First-principles data

formula	case	method	remark	Fermi level, counted upwards from the conduction band minimum, at which the ion takes two electrons and parts into a neutral O vacancy and a distant ion (charge +1) [eV]
single Cl-for-O substitution in a low-density model of amorphous InGaZnO₄ at 5.53 g/cm³	O site, original bond lengths Ga–O 1.86 Å, Zn–O 1.94 Å, In–O 2.32 and 2.40 Å	HISS	a learned potential made the glass; not checked against measurements; one site in one model; includes a lasting rearrangement of the glass; a lower form of another sort isn't counted	-0.06
F on O's site in amorphous In-Ga oxide (In:Ga = 3:1)	at an O site originally bonded to Ga at 1.95 Å, In at 2.14 Å, In at 2.26 Å, In at 2.45 Å	HISS	a learned potential made the glass; not checked against measurements; one site in one model; includes a lasting rearrangement of the glass	0.74
substitutional fluorine impurity (F_O) in an amorphous oxide of Ga and Zn in the atomic ratio 1:2	on the site of a host O formerly bound to Zn (1.90 Å), Zn (1.92 Å), Zn (1.95 Å) and Zn (2.04 Å)	DFT-r2SCAN	a learned potential made the glass; not checked against measurements; one site in one model	0.37
F_O in a-In₂O₃	O site, first coordination shell in the undefected structure: 3 In at 2.07, 2.08, 2.14 Å	DFT-HSE06	a learned potential made the glass; not checked against measurements; one site in one model	0.93
substitutional chlorine impurity (Cl_O) in an amorphous oxide of Ga and Zn in the atomic ratio 1:5	on the site of a host O formerly bound to Zn (1.96 Å), Zn (2.00 Å), Zn (2.02 Å) and Zn (2.03 Å)	DFT-HSE06	a learned potential made the glass; not checked against measurements; one site in one model	0.44
Cl on O's site in amorphous In-Ga-Zn oxide (In:Ga:Zn = 1:4:1)	at an O site originally bonded to Ga at 1.91 Å, Zn at 1.92 Å, In at 2.44 Å	DFT-HSE06	a learned potential made the glass; not checked against measurements; one site in one model	0.66
F_O in amorphous In-Ga-Zn-O (In:Ga:Zn = 2:1:2)	O site originally coordinated by Zn (1.98 Å) and two In (2.08 and 2.09 Å)	DD-PBE0	a learned potential made the glass; not checked against measurements; one site in one model	0.26